Simulation summary

* In4HgTe3 (space group P2/c), neutral In vacancy (next to 2 Hg and 4 Te), 32-atom cell: r²SCAN mean density of states in a window of roughly ±0.4 eV centred on EF 0.346 states/eV per atom